r2SCAN + transition-state theory gives H_i in amorphous InGaZnO₄ with a low mass density of 5.53 g/cm³ (number of atoms: 168, sample index: 1) (remark: a learned potential made the glass; not checked against measurements) a ratio of the proton's diffusivity to the deuteron's (at 100 °C) of 2.4, a ratio of the proton's diffusivity to the deuteron's (at 200 °C) of 1.8, a ratio of the proton's diffusivity to the deuteron's (at 300 °C) of 1.6 and a ratio of the proton's diffusivity to the deuteron's (at 400 °C) of 1.5.
r2SCAN + transition-state theory gives interstitial hydrogen in amorphous indium gallium zinc oxide (In:Ga:Zn = 3:1:1) (number of atoms: 168, sample index: 2) (remark: a learned potential made the glass; not checked against measurements) a ratio of the proton's diffusivity to the deuteron's (at 100 °C) of 3.0, a ratio of the proton's diffusivity to the deuteron's (at 200 °C) of 2.3, a ratio of the proton's diffusivity to the deuteron's (at 300 °C) of 1.9 and a ratio of the proton's diffusivity to the deuteron's (at 400 °C) of 1.8.